{"compound": "Mg2Hg3S5", "space_group": "I-4m2", "method": "r2SCAN", "mean electron effective mass [m_e]": 0.15}